Calculated properties

formula, symmetry, theory, formation energy per atom [eV/atom]
Ga2Fe5V, I4_1/amd, GGA-PBE, -0.15